{"formula": "amorphous InGaZnO4 quenched at 270 K/ps", "case": "Zn atom (bonded to 4 O; 3.90 Å from the defect) at interstitial H (charge +1; as a hydroxyl; nearest metals Ga at 2.6 Å, Zn at 2.7 Å, In at 2.7 Å, In at 3.0 Å and In at 3.0 Å)", "xc": "HSE06 on r²SCAN geometries", "remark": "such values missed their lab check; a learned potential made the glass; includes a lasting rearrangement of the glass", "⁶⁷Zn quadrupolar coupling constant C_Q [MHz]": 23.9}